According to r²SCAN+rVV10 with HSE06 band edges, CaO(100) covered by CsPbF3(100) has a VBO (CsPbF3 relative to CaO) of 1.15 eV and a CBO (CsPbF3 relative to CaO) of -1.40 eV.

According to r²SCAN+rVV10 with HSE06 band edges, cubic PbTiO3(100) covered by Ta2O5(110) has a VBO (Ta2O5 relative to PbTiO3) of -0.908 eV and a CBO (Ta2O5 relative to PbTiO3) of 1.07 eV.